Computed values

With DFT-PBEsol, we obtain for a single Rh adatom at a B-type step on Rh(111) with 50% Zn in the edge row, at every other site (remark: the adatom is metastable, as it's lower once it enters or rearranges the surface; the added element's arrangement is assumed) a distance to the nearest Rh atom at the step's foot of 2.52 angstrom, a Bader charge at the foot of the step of -0.07 e and a magnitude of the Hirshfeld-partitioned spin moment at the step foot of 0.00 μ_B.
With DFT-PBEsol, we obtain for a single Ir adatom on a (1×1) Rh bilayer on Ir(111) (remark: functionals disagree on its spin; the added element's arrangement is assumed) a shortest distance to an Rh atom at the most stable adsorption site of 2.38 angstrom, a h_ad at the global-minimum site (zero at the clean surface's outermost atom) of 1.67 angstrom, a QTAIM (Bader) charge at the minimum-energy site of -0.11 e, an adatom spin moment magnitude (Hirshfeld) at the preferred adsorption site of 0.00 μ_B and a hcp-site energy referenced to the fcc site of -0.142 eV.
Calculations on a single Co adatom on one layer of pseudomorphic Rh on Ru(0001) with r²SCAN+rVV10 (remark: the added element's arrangement is assumed) yield a shortest distance to an Rh atom at the most stable adsorption site of 2.43 angstrom, a h_ad at the global-minimum site (zero at the clean surface's outermost atom) of 1.85 angstrom, a QTAIM (Bader) charge at the minimum-energy site of 0.36 e, an adatom spin moment magnitude (Hirshfeld) at the preferred adsorption site of 2.31 μ_B and a hcp-site energy referenced to the fcc site of -0.034 eV.